Calculations on BeGeP₂ (P4̄m2) with r²SCAN yield a crystallographic density Dx of 3.41 g cm⁻³, an energy relative to competing phases of -38 meV/atom and a cohesive energy per atom of 3.95 eV atom⁻¹.
With r2SCAN+rVV10, we obtain for GaGe₂SbTe₆ (R3) a crystallographic density Dx of 5.92 g cm⁻³ and a cohesive energy per atom of 3.03 eV atom⁻¹.
With r²SCAN, we obtain for Ti6Fe6H (P4/mmm) a crystallographic density Dx of 6.28 g cm⁻³, an energy relative to competing phases of 47 meV/atom, a cohesive energy per atom of 4.71 eV atom⁻¹ and a N(EF) of 0.49 per eV per atom.
Calculations on ScGeO (P4/nmm) with GGA-PBEsol yield a crystallographic density Dx of 4.82 g cm⁻³, an energy relative to competing phases of 74 meV/atom and a N(EF) of 0.19 per eV per atom.
With r2SCAN+rVV10, we obtain for CuSbTe₂ (P3m1) a crystallographic density Dx of 6.52 g cm⁻³ and a cohesive energy per atom of 3.05 eV atom⁻¹.
With r²SCAN, we obtain for ordered W₀.₅Mo₀.₅Tc (Fm3̄m) a crystallographic density Dx of 13.12 g cm⁻³, an energy relative to competing phases of 64 meV/atom, a cohesive energy per atom of 6.47 eV atom⁻¹ and a N(EF) of 1.04 per eV per atom.
With optB86b-vdW, we obtain for CuTeBr (P4122) a crystallographic density Dx of 5.57 g cm⁻³ and an energy relative to competing phases of 14 meV/atom.
Calculations on MoTc₂Ga (P4₂/mmc) with r²SCAN yield a crystallographic density Dx of 10.40 g cm⁻³, an energy relative to competing phases of 50 meV/atom, a cohesive energy per atom of 5.38 eV atom⁻¹ and a N(EF) of 0.60 per eV per atom.
Calculations on ordered Sn₀.₈₇₅Ge₀.₁₂₅O₂ (Immm) with r²SCAN yield a crystallographic density Dx of 6.84 g cm⁻³, an energy relative to competing phases of 20 meV/atom and a cohesive energy per atom of 4.85 eV atom⁻¹.
Calculations on Ba3Sc4O9 (R-3) with r²SCAN yield a crystallographic density Dx of 5.30 g cm⁻³, an energy relative to competing phases of -15 meV/atom and a cohesive energy per atom of 6.51 eV atom⁻¹.
Calculations on Te₇S₂ (P3̄m1) with r2SCAN+rVV10 yield a crystallographic density Dx of 5.85 g cm⁻³, an energy relative to competing phases of 94 meV/atom, a cohesive energy per atom of 2.54 eV atom⁻¹ and a N(EF) of 0.05 per eV per atom.
With r²SCAN, we obtain for paramontroseite VO2 (Pnma) a crystallographic density Dx of 4.35 g cm⁻³, an energy relative to competing phases of 68 meV/atom, a cohesive energy per atom of 6.02 eV atom⁻¹ and a N(EF) of 0.41 per eV per atom. In the lab, it shows a density of 4 g/cm³ (paramontroseite, orthorhombic). In the lab, VO2 (P21/c) shows a cohesive energy of 5.96 eV per atom (heats of formation).
Calculations on PbSiF₆ (P4₂/mcm) with r2SCAN+rVV10 yield a crystallographic density Dx of 5.68 g cm⁻³, an energy relative to competing phases of 39 meV/atom and a cohesive energy per atom of 4.78 eV atom⁻¹.
Calculations on CsCuO₂ (I4₁/amd) with r2SCAN+U yield a crystallographic density Dx of 4.28 g cm⁻³.
With r²SCAN, we obtain for Ti2TaO3 (P-6) a crystallographic density Dx of 8.28 g cm⁻³, an energy relative to competing phases of 257 meV/atom, a cohesive energy per atom of 6.69 eV atom⁻¹ and a N(EF) of 0.39 per eV per atom.
Calculations on Ti₃Be₂Ge₂ (Immm) with r²SCAN yield a crystallographic density Dx of 5.25 g cm⁻³, an energy relative to competing phases of 40 meV/atom, a cohesive energy per atom of 4.73 eV atom⁻¹ and a N(EF) of 0.51 per eV per atom.